[r2SCAN] B on the Si site at the tetragonal MoSi2(110)/Ti(0001) coincidence interface, occupying the Si lattice site 1.4 Å from the boundary plane, 0.71 nm² of interface per impurity atom, 4:9 surface cell coincidence, in-plane misorientation 0.1°, Ti slab strained by 2.8% and 2.5% (remark: not checked against measurements; an idealized interface, with no sites tried inside the Ti; a lower structure may exist; a lower, rearranged form isn't counted): E_seg relative to a substitutional site in bulk MoSi2 (negative if bound) = -0.94 eV
[r2SCAN] Cu substituting for Si at the coincidence interface of tetragonal MoSi2(110) with Ta-terminated WC-type TaN(0001), most open Si site substituted (one solute per 0.71 nm²), 4:9 commensurate cells, misorientation 0.1°, TaN strains 2.8% and 2.5% (remark: not checked against measurements; an idealized interface, with no sites tried inside the TaN): E_seg relative to a substitutional site in bulk MoSi2 (negative if bound) = -0.73 eV
[PBEsol] Co in place of Mo at the CSL interface of tetragonal MoSi2(110) with β-Si3N4(0001), one impurity atom per 0.53 nm², near-coincidence match of 3:1 surface cells, in-plane rotation 29.9°, misfit accommodated by straining Si3N4 3.1% and 2.8% (remark: not checked against measurements; an idealized interface, with no sites tried inside the Si3N4): segregation energy at the most stable site, relative to a substitutional site in bulk MoSi2 (negative = favorable segregation) = -3.01 eV